{"compound": "AgMn₃O₈", "space_group": "No. 12", "method": "r²SCAN+U", "average second-order on-site IFC of Ag atoms [N/m]": 139, "average second-order on-site IFC of Mn atoms [N/m]": 537, "average second-order on-site IFC of O atoms [N/m]": 204}
{"compound": "Sc₂S₃", "space_group": "No. 15", "method": "r2SCAN meta-GGA", "average second-order on-site IFC of Sc atoms [N/m]": 134, "average second-order on-site IFC of S atoms [N/m]": 118}
{"compound": "CeNbO4", "space_group": "C2/c", "method": "r²SCAN+U", "average second-order on-site IFC of Ce atoms [N/m]": 181, "average second-order on-site IFC of Nb atoms [N/m]": 600, "average second-order on-site IFC of O atoms [N/m]": 199}
{"compound": "In₃CrF₆", "space_group": "No. 148", "method": "r²SCAN+U", "average second-order on-site IFC of In atoms [N/m]": 48, "average second-order on-site IFC of Cr atoms [N/m]": 419, "average second-order on-site IFC of F atoms [N/m]": 90}
{"compound": "CuZrF6", "space_group": "P-1", "method": "r2SCAN meta-GGA", "average second-order on-site IFC of Cu atoms [N/m]": 225, "average second-order on-site IFC of Zr atoms [N/m]": 455, "average second-order on-site IFC of F atoms [N/m]": 120}
{"compound": "Sr₂ZnCoO₂Se₂", "space_group": "No. 156", "method": "r2SCAN meta-GGA", "average second-order on-site IFC of Sr atoms [N/m]": 109, "average second-order on-site IFC of Zn atoms [N/m]": 127, "average second-order on-site IFC of Co atoms [N/m]": 158, "average second-order on-site IFC of O atoms [N/m]": 152, "average second-order on-site IFC of Se atoms [N/m]": 109}
{"compound": "Y2Se2S", "space_group": "Immm", "method": "r²SCAN+rVV10", "average second-order on-site IFC of Y atoms [N/m]": 129, "average second-order on-site IFC of Se atoms [N/m]": 105, "average second-order on-site IFC of S atoms [N/m]": 92}
{"compound": "SrAgTeF", "space_group": "P4/nmm", "method": "r2SCAN meta-GGA", "average second-order on-site IFC of Ag atoms [N/m]": 35, "average second-order on-site IFC of Sr atoms [N/m]": 80, "average second-order on-site IFC of Te atoms [N/m]": 83, "average second-order on-site IFC of F atoms [N/m]": 60}
{"compound": "2H-SnS₂", "method": "r²SCAN+rVV10", "average second-order on-site IFC of Sn atoms [N/m]": 181, "average second-order on-site IFC of S atoms [N/m]": 127}
{"compound": "BaMgF₄", "space_group": "No. 36", "method": "r2SCAN meta-GGA", "average second-order on-site IFC of Ba atoms [N/m]": 113, "average second-order on-site IFC of Mg atoms [N/m]": 200, "average second-order on-site IFC of F atoms [N/m]": 94}
{"compound": "CaInVF₆", "space_group": "No. 149", "method": "r²SCAN+U", "average second-order on-site IFC of Ca atoms [N/m]": 153, "average second-order on-site IFC of In atoms [N/m]": 24, "average second-order on-site IFC of V atoms [N/m]": 399, "average second-order on-site IFC of F atoms [N/m]": 93}
{"compound": "Cs₂Ni₃S₄", "space_group": "No. 69", "method": "r2SCAN meta-GGA", "average second-order on-site IFC of Cs atoms [N/m]": 32, "average second-order on-site IFC of Ni atoms [N/m]": 183, "average second-order on-site IFC of S atoms [N/m]": 146}
{"compound": "AlCrW₂O₈", "space_group": "No. 13", "method": "r²SCAN+U", "average second-order on-site IFC of Al atoms [N/m]": 266, "average second-order on-site IFC of Cr atoms [N/m]": 353, "average second-order on-site IFC of W atoms [N/m]": 541, "average second-order on-site IFC of O atoms [N/m]": 256}
{"compound": "K₃B₆O₁₀Br", "space_group": "No. 160", "method": "r2SCAN meta-GGA", "average second-order on-site IFC of K atoms [N/m]": 44, "average second-order on-site IFC of B atoms [N/m]": 593, "average second-order on-site IFC of O atoms [N/m]": 439, "average second-order on-site IFC of Br atoms [N/m]": 30}
{"compound": "SrPt2O6", "space_group": "P-31m", "method": "r2SCAN meta-GGA", "average second-order on-site IFC of Sr atoms [N/m]": 79, "average second-order on-site IFC of Pt atoms [N/m]": 679, "average second-order on-site IFC of O atoms [N/m]": 216}
{"compound": "In₂Se₃", "space_group": "No. 109", "method": "r²SCAN+rVV10", "average second-order on-site IFC of In atoms [N/m]": 146, "average second-order on-site IFC of Se atoms [N/m]": 113}